Relaxed structures from a DFT study of Si at the Σ13 (431)[-111] symmetric tilt grain boundary in bcc W

They can include metastable forms and reference structures, such as a clean host or a free molecule. Learned potentials proposed many of the starting structures, and made any amorphous part.

A slab (SiW159), relaxed in r2SCAN with the first 24 atoms held:
160
Lattice="10.9777 0 0 -4.574 9.3292 0 0 0 37.17" pbc="T T F"
W -1.469 6.892 16.828
W 1.276 6.892 16.828
W 4.021 6.892 16.828
W 6.765 6.892 16.828
W -0.683 4.277 17.642
W 2.061 4.277 17.642
W 4.806 4.277 17.642
W 7.55 4.277 17.642
W 0.099 1.695 17.963
W 2.843 1.695 17.963
W 5.588 1.695 17.963
W 8.332 1.695 17.963
W -2.188 6.359 19.203
W 0.556 6.359 19.203
W 3.301 6.359 19.203
W 6.045 6.359 19.203
W -2.97 8.942 19.523
W -0.226 8.942 19.523
W 2.519 8.942 19.523
W 5.263 8.942 19.523
W 0.819 2.227 20.337
W 3.563 2.227 20.337
W 6.308 2.227 20.337
W 9.052 2.227 20.337
W 0.17 2.801 6.497
W 2.914 2.801 6.497
W 5.659 2.801 6.497
W 8.403 2.801 6.497
W 1.097 0.362 7.025
W 3.841 0.362 7.025
W 6.585 0.362 7.025
W 9.33 0.362 7.025
W -2.506 7.204 7.627
W 0.238 7.204 7.627
W 2.982 7.204 7.627
W 5.727 7.204 7.627
W -1.582 4.705 8.129
W 1.162 4.705 8.129
W 3.907 4.705 8.129
W 6.651 4.705 8.128
W -0.675 2.169 8.812
W 2.07 2.169 8.812
W 4.814 2.169 8.812
W 7.559 2.169 8.812
W -4.346 8.987 9.416
W -1.601 8.987 9.416
W 1.143 8.987 9.416
W 3.888 8.987 9.416
W -0.65 6.469 10.033
W 2.094 6.469 10.033
W 4.839 6.469 10.033
W 7.583 6.469 10.033
W 0.251 3.976 10.647
W 2.996 3.976 10.646
W 5.74 3.976 10.647
W 8.485 3.976 10.646
W 1.15 1.458 11.306
W 3.894 1.458 11.306
W 6.639 1.458 11.306
W 9.383 1.458 11.306
W -2.517 8.262 11.898
W 0.227 8.262 11.898
W 2.972 8.262 11.898
W 5.716 8.262 11.898
W -1.582 5.743 12.541
W 1.162 5.743 12.541
W 3.907 5.743 12.541
W 6.651 5.743 12.541
W -0.695 3.256 13.148
W 2.049 3.256 13.148
W 4.794 3.256 13.148
W 7.538 3.256 13.148
W 0.234 0.738 13.762
W 2.978 0.738 13.762
W 5.722 0.738 13.762
W 8.467 0.738 13.762
W -3.414 7.545 14.366
W -0.67 7.545 14.365
W 2.075 7.545 14.366
W 4.819 7.545 14.365
W 0.256 5.03 15.067
W 3.001 5.029 15.067
W 5.745 5.029 15.067
W 8.489 5.029 15.067
W 1.121 2.544 15.606
W 3.866 2.544 15.605
W 6.61 2.544 15.606
W 9.354 2.544 15.606
W -2.552 9.313 16.223
W 0.192 9.312 16.223
W 2.937 9.312 16.223
W 5.681 9.313 16.223
W -0.265 4.647 20.94
W 2.477 4.648 20.945
W 5.223 4.648 20.943
W 7.968 4.648 20.947
W -1.166 7.21 21.558
W 1.578 7.208 21.56
W 4.323 7.209 21.559
W 7.066 7.209 21.558
W 2.543 0.365 22.099
W 5.287 0.365 22.099
W 8.03 0.365 22.099
W 10.776 0.364 22.1
W -1.127 2.878 22.799
W 1.617 2.881 22.8
W 4.362 2.88 22.8
W 7.104 2.878 22.798
W -2.056 5.4 23.397
W 0.687 5.402 23.404
W 3.437 5.402 23.403
W 6.177 5.403 23.405
W -2.981 7.918 24.019
W -0.238 7.921 24.018
W 2.507 7.92 24.016
W 5.251 7.921 24.017
W 0.703 1.078 24.628
W 3.447 1.077 24.627
W 6.191 1.079 24.629
W 8.935 1.08 24.626
W -0.229 3.594 25.27
W 2.516 3.594 25.266
W 5.26 3.595 25.269
W 8.007 3.603 25.268
W 1.609 6.117 25.847
W -1.139 6.123 25.863
W 4.347 6.125 25.867
W 7.095 6.122 25.858
W -2.039 8.645 26.519
W 0.711 8.644 26.51
W 3.452 8.644 26.515
W 6.196 8.642 26.519
W 1.643 1.799 27.147
W 4.378 1.805 27.141
W 7.128 1.81 27.135
W 9.868 1.809 27.138
W 0.693 4.313 27.745
W 3.43 4.318 27.746
W -2.058 4.325 27.755
W 6.177 4.322 27.75
W -0.234 6.822 28.289
W 2.499 6.834 28.348
W -2.977 6.835 28.353
W 5.269 6.839 28.361
W 0.701 0.041 29.044
W 6.215 0.049 29.039
W 8.937 0.038 29.038
W -1.093 9.325 29.046
W -0.227 2.543 29.534
W 5.262 2.542 29.542
W 2.526 2.538 29.553
W 8.015 2.55 29.55
W 1.585 5.032 30.12
W 4.301 5.031 30.128
W -1.156 5.068 30.125
W 7.034 5.033 30.15
W -2.128 7.467 30.642
Si 0.613 7.491 30.642
W 3.329 7.46 30.633
W 6.116 7.457 30.672

A slab (SiW160), relaxed in r2SCAN with the first 24 atoms held:
161
Lattice="10.9777 0 0 -4.574 9.3292 0 0 0 37.17" pbc="T T F"
W -1.469 6.892 16.828
W 1.276 6.892 16.828
W 4.021 6.892 16.828
W 6.765 6.892 16.828
W -0.683 4.277 17.642
W 2.061 4.277 17.642
W 4.806 4.277 17.642
W 7.55 4.277 17.642
W 0.099 1.695 17.963
W 2.843 1.695 17.963
W 5.588 1.695 17.963
W 8.332 1.695 17.963
W -2.188 6.359 19.203
W 0.556 6.359 19.203
W 3.301 6.359 19.203
W 6.045 6.359 19.203
W -2.97 8.942 19.523
W -0.226 8.942 19.523
W 2.519 8.942 19.523
W 5.263 8.942 19.523
W 0.819 2.227 20.337
W 3.563 2.227 20.337
W 6.308 2.227 20.337
W 9.052 2.227 20.337
W 0.17 2.801 6.498
W 2.915 2.801 6.498
W 5.659 2.8 6.498
W 8.403 2.801 6.498
W 1.097 0.362 7.025
W 3.841 0.362 7.025
W 6.586 0.362 7.026
W 9.33 0.362 7.025
W -2.506 7.204 7.627
W 0.238 7.204 7.627
W 2.982 7.204 7.627
W 5.727 7.204 7.627
W -1.582 4.705 8.129
W 1.163 4.704 8.129
W 3.907 4.705 8.129
W 6.652 4.705 8.129
W -0.674 2.169 8.812
W 2.07 2.169 8.812
W 4.814 2.169 8.812
W 7.559 2.169 8.812
W -4.345 8.986 9.416
W -1.601 8.986 9.416
W 1.143 8.986 9.416
W 3.888 8.986 9.416
W -0.65 6.469 10.033
W 2.095 6.469 10.033
W 4.839 6.469 10.033
W 7.583 6.469 10.033
W 0.252 3.976 10.647
W 2.996 3.976 10.647
W 5.741 3.976 10.647
W 8.485 3.976 10.647
W 1.15 1.458 11.306
W 3.894 1.458 11.306
W 6.639 1.458 11.306
W 9.383 1.458 11.306
W -2.517 8.262 11.898
W 0.228 8.262 11.898
W 2.972 8.262 11.898
W 5.716 8.262 11.898
W -1.582 5.743 12.541
W 1.162 5.743 12.541
W 3.907 5.743 12.541
W 6.651 5.743 12.541
W -0.695 3.255 13.148
W 2.05 3.256 13.148
W 4.794 3.256 13.148
W 7.538 3.256 13.148
W 0.234 0.738 13.762
W 2.978 0.738 13.762
W 5.723 0.738 13.762
W 8.467 0.738 13.762
W -3.414 7.545 14.366
W -0.669 7.545 14.366
W 2.075 7.545 14.366
W 4.819 7.545 14.366
W 0.256 5.029 15.067
W 3.001 5.029 15.067
W 5.746 5.03 15.067
W 8.49 5.029 15.067
W 1.121 2.543 15.606
W 3.866 2.543 15.606
W 6.61 2.544 15.606
W 9.354 2.544 15.606
W -2.552 9.312 16.223
W 0.192 9.312 16.223
W 2.937 9.313 16.223
W 5.681 9.313 16.223
W -0.266 4.648 20.943
W 2.478 4.648 20.944
W 5.223 4.646 20.942
W 7.968 4.647 20.943
W -1.165 7.208 21.56
W 1.578 7.208 21.559
W 4.322 7.208 21.557
W 7.067 7.207 21.559
W 2.543 0.365 22.099
W 5.287 0.365 22.098
W 8.03 0.364 22.096
W 10.775 0.364 22.098
W -1.127 2.881 22.8
W 1.617 2.88 22.799
W 4.361 2.88 22.801
W 7.105 2.88 22.8
W -2.053 5.402 23.405
W 0.691 5.401 23.406
W 3.434 5.401 23.402
W 6.179 5.403 23.403
W -2.978 7.919 24.015
W -0.236 7.919 24.016
W 2.505 7.92 24.019
W 5.249 7.92 24.013
W 0.703 1.08 24.62
W 3.449 1.078 24.627
W 6.19 1.079 24.626
W 8.934 1.082 24.621
W -0.228 3.598 25.272
W 2.514 3.598 25.275
W 5.261 3.598 25.271
W 8.004 3.598 25.268
W -1.133 6.12 25.865
W 1.606 6.123 25.863
W 4.35 6.12 25.865
W 7.101 6.12 25.862
W -2.035 8.639 26.51
W 0.701 8.644 26.526
W 3.442 8.643 26.515
W 6.183 8.63 26.482
W 1.639 1.809 27.127
W 4.378 1.818 27.14
W 7.122 1.813 27.129
W 9.866 1.814 27.128
W 3.438 4.334 27.748
W -2.045 4.316 27.761
W 0.696 4.314 27.77
W 6.185 4.328 27.758
W 5.266 6.833 28.348
W -2.954 6.829 28.354
W -0.214 6.828 28.361
W 2.528 6.836 28.358
W 0.64 0 28.908
W 6.181 0.046 29.037
W 8.902 0.039 29.008
W 3.456 0.041 29.064
W 8.03 2.541 29.538
W 5.279 2.556 29.54
W -0.2 2.502 29.603
W 2.543 2.534 29.61
W 1.553 5.032 30.149
W 4.313 5.041 30.14
W -1.167 5.001 30.151
W 7.055 5.071 30.157
W -2.085 7.499 30.708
W 0.628 7.464 30.68
W 3.402 7.489 30.662
W 6.129 7.541 30.676
Si 1.719 0.611 31.094

A slab (SiW159), relaxed in r2SCAN with the first 24 atoms held:
160
Lattice="10.9777 0 0 -4.574 9.3292 0 0 0 37.17" pbc="T T F"
W -1.469 6.892 16.828
W 1.276 6.892 16.828
W 4.021 6.892 16.828
W 6.765 6.892 16.828
W -0.683 4.277 17.642
W 2.061 4.277 17.642
W 4.806 4.277 17.642
W 7.55 4.277 17.642
W 0.099 1.695 17.963
W 2.843 1.695 17.963
W 5.588 1.695 17.963
W 8.332 1.695 17.963
W -2.188 6.359 19.203
W 0.556 6.359 19.203
W 3.301 6.359 19.203
W 6.045 6.359 19.203
W -2.97 8.942 19.523
W -0.226 8.942 19.523
W 2.519 8.942 19.523
W 5.263 8.942 19.523
W 0.819 2.227 20.337
W 3.563 2.227 20.337
W 6.308 2.227 20.337
W 9.052 2.227 20.337
W 0.171 2.803 6.497
W 2.915 2.803 6.497
W 5.66 2.803 6.497
W 8.404 2.803 6.497
W 1.097 0.365 7.024
W 3.842 0.364 7.024
W 6.586 0.365 7.024
W 9.331 0.365 7.024
W -2.506 7.206 7.626
W 0.238 7.206 7.626
W 2.983 7.206 7.626
W 5.727 7.206 7.626
W -1.581 4.707 8.128
W 1.163 4.707 8.128
W 3.908 4.707 8.128
W 6.652 4.707 8.128
W -0.674 2.171 8.811
W 2.071 2.171 8.811
W 4.815 2.171 8.811
W 7.559 2.171 8.811
W -4.345 8.989 9.415
W -1.601 8.989 9.416
W 1.144 8.989 9.415
W 3.888 8.989 9.416
W -0.65 6.471 10.032
W 2.095 6.471 10.032
W 4.839 6.471 10.032
W 7.584 6.471 10.032
W 0.252 3.978 10.646
W 2.996 3.978 10.646
W 5.741 3.978 10.646
W 8.485 3.978 10.646
W 1.15 1.459 11.305
W 3.895 1.46 11.305
W 6.639 1.459 11.305
W 9.383 1.46 11.305
W -2.517 8.264 11.897
W 0.228 8.264 11.897
W 2.972 8.264 11.897
W 5.717 8.264 11.897
W -1.582 5.744 12.541
W 1.163 5.744 12.541
W 3.907 5.744 12.541
W 6.652 5.744 12.541
W -0.695 3.257 13.147
W 2.05 3.257 13.147
W 4.794 3.257 13.147
W 7.539 3.257 13.147
W 0.234 0.739 13.761
W 2.978 0.739 13.762
W 5.723 0.739 13.762
W 8.467 0.739 13.762
W -3.414 7.546 14.365
W -0.67 7.546 14.365
W 2.075 7.546 14.365
W 4.819 7.546 14.365
W 0.256 5.03 15.066
W 3.001 5.03 15.066
W 5.745 5.03 15.067
W 8.49 5.03 15.067
W 1.121 2.544 15.605
W 3.866 2.544 15.606
W 6.61 2.544 15.605
W 9.354 2.544 15.606
W -2.553 9.314 16.223
W 0.193 9.313 16.224
W 2.937 9.313 16.224
W 5.681 9.312 16.223
W -0.265 4.648 20.941
W 2.48 4.647 20.942
W 5.223 4.648 20.94
W 7.967 4.648 20.943
W -1.166 7.209 21.559
W 1.578 7.209 21.559
W 4.323 7.209 21.561
W 7.067 7.207 21.562
W 2.543 0.365 22.1
W 5.289 0.365 22.099
W 8.032 0.365 22.1
W 10.777 0.364 22.096
W -1.129 2.877 22.796
W 1.614 2.881 22.803
W 4.365 2.879 22.8
W 7.105 2.881 22.801
W -2.052 5.399 23.405
W 0.69 5.402 23.401
W 3.438 5.402 23.402
W 6.181 5.403 23.406
W -2.982 7.922 24.021
W -0.237 7.922 24.017
W 2.508 7.922 24.019
W 5.251 7.924 24.021
W 0.705 1.079 24.629
W 3.451 1.078 24.624
W 6.198 1.078 24.631
W 8.942 1.083 24.626
W -0.228 3.598 25.273
W 2.52 3.594 25.256
W 5.259 3.599 25.276
W 8.006 3.598 25.273
W 1.607 6.125 25.844
W -1.142 6.124 25.851
W 4.354 6.125 25.856
W 7.097 6.126 25.861
W -2.033 8.64 26.526
W 0.709 8.648 26.52
W 3.457 8.642 26.527
W 6.197 8.645 26.527
W 1.645 1.802 27.137
W 4.38 1.806 27.134
W 7.135 1.801 27.141
W 9.868 1.805 27.142
W 0.687 4.318 27.703
W 3.409 4.333 27.742
W -2.059 4.327 27.755
W 6.179 4.323 27.751
W -0.203 6.816 28.335
W 2.521 6.83 28.336
W -2.962 6.837 28.363
W 5.272 6.825 28.356
W 3.461 0.032 29.048
W 6.187 0.036 29.05
W 0.708 0.052 29.041
W 8.948 0.04 29.069
W 5.27 2.539 29.532
W 8.017 2.546 29.544
W -0.206 2.567 29.531
W 2.536 2.559 29.528
W 4.294 4.999 30.109
W -1.151 5.071 30.129
Si 1.576 4.973 30.207
W 7.056 5.023 30.153
W 0.61 7.415 30.642
W 3.338 7.404 30.65
W 6.106 7.446 30.667
W -2.126 7.479 30.669
